DFT results

[DFT-HSE06] ordered In0.375Ga0.25Al0.375P in Cm: calculated width of the largest electronic gap close to EF = 2.107 eV, calculated electronic gap between occupied and empty levels = 2.107 eV